Computed values

According to DFT-r2SCAN, Lu1 Ru2 Sn1 (#225) has a formation energy per atom of -0.4 eV/atom.
At the DFT-PBEsol level, Cs3KH4 (Pm-3m) shows a formation energy per atom of -0.2 eV/atom.
At the SevenNet-l3i5 (machine-learned potential) level, Co2 Ir1 Ta1 (#123) shows a formation energy per atom of -0.4 eV/atom.
At the MACE-MPA-0 (machine-learned potential) level, Si1 Ta1 W1 (#46) shows a formation energy per atom of -0.4 eV/atom.
At the DFT-PBEsol level, C1 N1 Nb1 Ta1 (#156) shows a formation energy per atom of -0.7 eV/atom.
At the WC level, TiSiO4 (I-4m2) shows a formation energy per atom of -3.1 eV/atom.
According to SCAN, Y2InN3 (P-3m1) (remark: doubtful: it includes the strain energy of another functional's geometry) has a formation energy per atom of -1.3 eV/atom.
According to rev-vdW-DF2, C1 N2 Zr3 (#139) has a formation energy per atom of -1.7 eV/atom.
According to revPBE, GaInN2 (R-3m) has a formation energy per atom of 0.3 eV/atom.
At the WC level, C1 Li2 N2 (#139) shows a formation energy per atom of -0.7 eV/atom.
At the DFT-PBE level, CrB-type ScSi shows a formation energy per atom of -0.8 eV/atom.
At the DFT (LDA) level, Ba1 Mg2 P2 (#164) shows a formation energy per atom of -1.0 eV/atom.
At the DFT-PBEsol level, Ba1 F8 Pb3 (#221) shows a formation energy per atom of -2.8 eV/atom.
According to DFT-PBEsol, Ru2 Ta3 Ti1 (#123) has a formation energy per atom of -0.3 eV/atom.
According to PET-OMat-S (machine-learned potential), hexagonal PdTe has a formation energy per atom of -0.4 eV/atom. Measurements on PdTe (P63/mmc) find a formation enthalpy of -39 kJ/mol (298 K).
At the PET-OMAD-S (machine-learned potential) level, Ga2AlP2Sb (I-4m2) shows a formation energy per atom of -0.3 eV/atom.